Simulation summary

r2SCAN+rVV10 gives a surface Pd atom (bonded to 9 Pd, and to 2 C of the adsorbate; 0.4 Å above the adsorbate-free surface's top heavy atom) beside reacted Mo(CO)6 (split into C5MoO5 (on Pd) and CO (on Pd)) on uncovered (111) face of palladium (θ = 0.95 nm⁻²) (remark: other products may be lower) a shortest Pd–Pd bond length of 2.75 Å, an upper end of the Pd–Pd bond-length range of 3.08 Å, a smallest r(Pd–C) to the adsorbed species of 2.19 Å and a longest Pd–C bond length to the adsorbate of 2.28 Å.